DFT results

α-Al2O3 (R-3c), nitrogen–nitrogen defect pair (NO–NO), charge +2, spin 1, about C1 symmetry, nucleus: Al with 5 O at 1.83 to 1.98 Å and 1 N at 2.12 Å, 2.9 Å from the atom with the most spin by PBEsol on HSE06 geometries => quadrupole coupling eQVzz/h of ²⁷Al 4.59 MHz, net spin on the atom (in its Voronoi cell) 0.036 electrons
wurtzite AlN, hydrogen–vacancy defect pair (H_i–V_N), charge +1, spin 1/2, about C1 symmetry, nucleus: Al with 3 N at 1.85 to 1.89 Å, with the most spin by DD-PBE0 on HSE06 geometries (remark: this charge is never the stable one) => quadrupole coupling eQVzz/h of ²⁷Al 14.9 MHz, net spin on the atom (in its Voronoi cell) 0.237 electrons